Ge(SO3)2 [P21/c]
functional: r²SCAN
maximum polar-mode LO frequency ωLO: 1011 cm-1

trigonal MoInCaF₆ [P-31c, No. 163]
functional: r2SCAN+U and HSE06
maximum polar-mode LO frequency ωLO: 510 cm-1

Np(PO4)F [P21/c]
functional: r2SCAN and HSE06
maximum polar-mode LO frequency ωLO: 1195 cm-1

monoclinic ZnB₂S₄O₁₆ [P2₁/c, No. 14]
functional: r²SCAN
maximum polar-mode LO frequency ωLO: 1414 cm-1

hexagonal Nb₂SrBa₃O₉ [P6₃/m, No. 176]
functional: r²SCAN
maximum polar-mode LO frequency ωLO: 786 cm-1

orthorhombic GeSbSe [Pnna, No. 52]
functional: r2SCAN and r2SCAN+rVV10
maximum polar-mode LO frequency ωLO: 304 cm-1

monoclinic V₂FeSe₄ [Cm, No. 8]
functional: r2SCAN+U and HSE06
maximum polar-mode LO frequency ωLO: 284 cm-1

orthorhombic HgClO₄H [Pbcm, No. 57]
functional: r2SCAN and r2SCAN+rVV10
maximum polar-mode LO frequency ωLO: 3367 cm-1

orthorhombic dirubidium monofluorophosphate [Pnma, No. 62]
functional: r²SCAN
maximum polar-mode LO frequency ωLO: 1218 cm-1

monoclinic NaN₄H₁₂B [Cc, No. 9]
functional: r²SCAN
maximum polar-mode LO frequency ωLO: 3501 cm-1

orthorhombic thallium(I) dihydrogen phosphite [Pna2₁, No. 33]
functional: r²SCAN
maximum polar-mode LO frequency ωLO: 2852 cm-1

tetragonal Ba₄KSb₃O [I4/mcm, No. 140]
functional: r2SCAN and r2SCAN+rVV10
maximum polar-mode LO frequency ωLO: 326 cm-1

BaS4O13 [C2/c]
functional: r²SCAN
maximum polar-mode LO frequency ωLO: 1440 cm-1

SrZrO3 [Pnma]
functional: r²SCAN
maximum polar-mode LO frequency ωLO: 708 cm-1

orthorhombic CuYS₂ [P2₁2₁2₁, No. 19]
functional: r²SCAN
maximum polar-mode LO frequency ωLO: 364 cm-1

orthorhombic TlGeI₃ [Pnma, No. 62]
functional: r2SCAN and r2SCAN+rVV10
maximum polar-mode LO frequency ωLO: 171 cm-1